[LAK on r2SCAN geometries] amorphous In-Zn-O with In:Zn = 1:1, O atom (bonded to 4 In; 3.34 Å from the defect) at an O vacancy with one H 2.3 Å away (charge -1; as H on metal; the missing O was bonded to 1 In and 3 Zn; the metals nearest to the vacant site are In at 1.5 Å, Zn at 1.7 Å, Zn at 1.9 Å, Zn at 2.4 Å and Zn at 3.4 Å) (remark: such values missed their lab check; a learned potential made the glass; it may ionize in a larger cell; metals trap two of the electrons, and in HSE06 such forms are almost never as stable as charge +1): ¹⁷O quadrupole coupling constant (C_Q) = -1.99 MHz
[HSE06 hybrid DFT] Al7BN8 in Cm, gold incorporated on the boron sublattice, an ordered alloy (remark: spin-orbit coupling matters here, and is left out; less sure for a partly filled d or f shell; the host's gap may be too narrow): transition level ε(−2/−1) measured from the VBM = 2.30 eV, transition level ε(−2/−1) measured down from the CBM = 2.75 eV
[PBEsol ΔSCF on r2SCAN+rVV10 geometries] bare α-quartz SiO2(0001), closed by siloxane bridges, N atom (in C9H24HfN3; bonded to 2 C and Hf; one of 3 alike) of the adsorbed product of the step Hf(NEtMe)4 → Hf(NEtMe)3* + NEtMe*, coverage 0.70 per nm² (remark: not checked against measurements; the product may have lower forms): change in N 1s binding energy from its value for N bonded to 2 C and one Hf in tetrakis(ethylmethylamido)hafnium(IV) vapour = 0.21 eV
[r2SCAN with a full core hole] amorphous In-Zn oxide (In:Zn = 5:1), O atom (neighbours In at 2.06 Å (which has 5 O), In at 2.10 Å (5 O), In at 2.18 Å (5 O)), defect-free, quenched sample 2, 1 eV broadening, energy scale calibrated to ZnO's measured peak (remark: not checked against measurements; a learned potential made the glass): O K-edge absorption intensity at the top of peak 1 of 4 (as a cross section) = 0.88 Mb, O K-edge XAS intensity at the top of peak 2 of 4 (as a cross section) = 0.76 Mb, O K-edge absorption cross section at the 3rd of 4 peaks = 0.51 Mb, photoabsorption cross-section σ at O K-edge peak 4 of 4 = 0.43 Mb
[RPBE at r2SCAN's lattice] monoclinic ZrO2, niobium incorporated on the zirconium sublattice paired with carbon incorporated on the oxygen sublattice, charge +3, at a 3-fold site of O, C1 symmetry: interatomic distance d_C–O from the defect C, averaged over 2 adjacent O atoms = 1.496 Å
[ωB97X-D3(BJ)] the reactant complex of the gas-phase ligand exchange Nb(C2H5)F4 + Zn(C2H5)2 → Nb(C2H5)2F3 + Zn(C2H5)F, singlet: Nb-F internuclear distance for the bond broken in going from reactants to products = 1.90 Å, niobium-fluorine bond order from Mayer analysis for the bond that the reaction breaks = 0.83, Zn-C internuclear distance for the bond broken in going from reactants to products = 2.00 Å, zinc-carbon bond order from Mayer analysis for the bond that the reaction breaks = 0.82, r_Nb–C (bond formed during the reaction) = 2.90 Å, Nb-C Mayer bond order (bond formed by the reaction) = 0.19
[r2SCAN meta-GGA] zircon-type HfSiO4, oxygen vacancy paired with nitrogen incorporated on the oxygen sublattice, charge +2, Cs symmetry, local vibrational mode: the only one, mainly a stretch of Si-N, in a phonon gap (remark: its lab check passed, but had no case like this): change in harmonic vibrational frequency on ¹⁵N labelling of the ¹⁴N atom of the defect = -18.5 cm⁻¹, harmonic frequency shift on substituting ³⁰Si for ²⁸Si at a neighboring site 1.76 Å from the defect N atom = -5.9 cm⁻¹
[r2SCAN meta-GGA] amorphous In-Ga-O with In:Ga = 2:1, O atom (bonded to 2 In and 1 Ga; to 3 In and 1 Ga without the defect; 2.74 Å from the defect) at interstitial H (charge -1; as H on metal; nearest metals In at 1.8 Å, In at 1.9 Å, In at 2.9 Å, In at 3.0 Å and Ga at 3.7 Å) (remark: not checked against measurements; a learned potential made the glass; usually not the lowest form at this charge; without the cell's charged background, about 0.2 eV higher per unit of positive charge; with the core hole its sign may differ): initial-state O 1s binding energy relative to the average for oxygen in the defect-free film = -0.49 eV, initial-state O 1s core-level binding energy shift relative to the same atom in the defect-free structure = -0.74 eV
[rev-vdW-DF2] reaction (CH3)2NNH2* → N(CH3)2* + NH2* on Ir(111) precovered with 1.9 hfac per nm², 1.61 nm² cell, hfac: hexafluoroacetylacetonate (remark: this method missed its lab check on clean surfaces' barriers; the clean surface's cell may differ in width): ΔΔE_TS (covered − clean, each vs. gas phase) = -0.21 eV
[binary-encounter-Bethe (BEB) theory on G0W0 levels//ωB97X-D3(BJ)] gaseous GeMe3(StBu), name: (tert-butanethiolato)trimethylgermane (remark: not checked against measurements): k_iz (Maxwellian, T_e = 2 eV) = 9.2e-16 m³/s, k_iz (Maxwellian, T_e = 3 eV) = 6.9e-15 m³/s, k_iz (Maxwellian, T_e = 5 eV) = 4.3e-14 m³/s, k_iz (Maxwellian, T_e = 10 eV) = 2.2e-13 m³/s
[RPBE//rev-vdW-DF2] Ti(N(CH3)2)Cl2* on Si–Ti-terminated Ti5Si3(0001) (remark: the same calculation in rev-vdW-DF2 missed its lab check; the program warned about an electronic state): E_form (ref. Ti(s), CH4(g), NH3(g), HCl(g), H2(g)) = -2.56 eV
[optB88-vdW//rev-vdW-DF2] surface reaction CH2CHCCH_ads → CHCHCCH_ads + H_ads on single-crystal Rh(100) (remark: not checked against measurements): surface reaction energy ΔE, each adsorbate in its own cell = -0.07 eV
[rev-vdW-DF2] the reaction Al(hfac)(CH3)* → Al(CH3)* + hfac* on Al/Cu-terminated θ-CuAl2(101), hfac: hexafluoroacetylacetonate (remark: the saddle has no imaginary mode on a rigid slab): breaking Al-O bond distance at the TS = 3.24 Å, q_ads(TS), net Bader charge = -1.80 e, ZPE correction to E_a,fwd = -0.05 eV
[rev-vdW-DF2] the reaction HF* → F* + H* on Si-terminated ZrSi2(021) (axes c < a < b): breaking F-H bond distance at the TS = 1.12 Å, absolute value of the transition-state imaginary frequency, frozen slab = 433 cm⁻¹, q_ads(TS), net Bader charge = -0.35 e, ZPE correction to E_a,fwd = -0.08 eV
[DFT (PBEsol)] RuAl(110)/O-terminated α-quartz SiO2(0001) coincidence interface with Co substituted on Al sites, one solute atom per 1.26 nm², matched at 10:6 surface cells, rotated by 0°, SiO2 strained by 1.1% and -1% (remark: not checked against measurements; an idealized interface, with no sites tried inside the SiO2; the partner has distorted; the interface was relaxed in a higher electronic state): energy of the solute at its most stable segregation site minus that on a substitutional site in bulk RuAl = -0.30 eV
[r2SCAN meta-GGA] cubic BAs in F-43m, Ti on B's site, net spin 1 μB at charge 0 and 2 μB at charge -1 (remark: such values missed their lab check): emission linewidth at 0 K for electron capture by the 0 charge state = 0.07 eV, emission FWHM at 0 K for hole capture in charge state -1 = 0.07 eV
[PBEsol on HSE06 geometries] wurtzite AlN, technetium incorporated on the aluminum sublattice, charge +2, spin 1, about C3v symmetry, nucleus: Al with 4 N at 1.86 to 1.96 Å, 3.18 Å from the atom with the most spin, mean of 6 alike (remark: the isotropic part lacks core polarization): isotropic ²⁷Al HFCC = 9.67 MHz, ²⁷Al anisotropic hyperfine constant b (A∥ = a + 2b) = 1.33 MHz
[r2SCAN+rVV10] WF6 adsorbed on the β-Si3N4(0001) surface bearing 6.0 Cl and 6.0 NH groups per nm², coverage 0.67 per nm², intact (remark: at best metastable, as a reacted form is lower in r2SCAN+rVV10): E_def,surf = 0.00 eV, energy cost of distorting the adsorbate from its free geometry to its adsorbed geometry = 0.00 eV, interaction energy of the deformed adsorbate and surface = -0.24 eV, nonlocal dispersion component of E_ads = -0.19 eV
[r2SCAN-D4//ωB97X-D3(BJ)] reactant complex of the gas-phase abstraction Ti(CH3CH(CH3)O)4 + OH → Ti(CH3CH(CH2)O)(CH3CH(CH3)O)3 + H2O, doublet (remark: not checked against measurements): H_rel (298 K, separated reactants as zero) = -84.6 kJ mol⁻¹
[RPBE on r2SCAN geometries] vanadium aluminum carbide V2AlC in P63/mmc, antimony diffusing by the vacancy mechanism, on Al's site, paired with a vacancy of Al (remark: the same calculation in r2SCAN missed its lab check; diffusion in real samples may be far faster): Q with thermal equilibrium vacancies (relative to bulk Al) = 2.98 eV
[DD-PBE0 on HSE06 geometries] theta-Al2O3, interstitial hydrogen atom paired with hafnium incorporated on the aluminum sublattice, charge -1, spin 1/2, on the Al site with 6 O at a mean 1.93 Å, about Cs symmetry, nucleus: Al with 4 O at 1.77 to 1.86 Å, 2.88 Å from the atom with the most spin (remark: the isotropic part lacks core polarization): isotropic ²⁷Al HFCC = 188 MHz, ²⁷Al anisotropic hyperfine constant b (A∥ = a + 2b) = 16.4 MHz
[HSE06 hybrid DFT] Hf-site In near the a-HfO2/a-InGaZnO4 interface, 5.7 Å into the amorphous HfO2 from interface 1, at a site bonded to 7 O, Fermi level at the VBM of amorphous InGaZnO4, against tetragonal In and hcp Hf (remark: one site in one model; not converged with the cell's size; a hybrid's energy for a metal is a doubtful reference; not checked against measurements): ΔH_f (q = +1) = 5.47 eV
[DD-PBE0 on r2SCAN geometries] one additional In atom in a densified amorphous SiO2 network, charge +3, Fermi level at mid-gap, mean over cells' lowest sites (remark: not checked against measurements; the glass is a bond-switching model): E_sol vs. isolated In atom = 1.83 eV
[r2SCAN with semicore states] amorphous Ga-Zn-O with Ga:Zn = 2:1, Ga atom (bonded to 4 O at 1.80 to 1.89 Å) (the higher in coupling of 2 such), defect-free, quenched sample 3 (remark: such values missed their lab check; a learned potential made the glass): ⁷¹Ga quadrupolar coupling constant C_Q = -17.7 MHz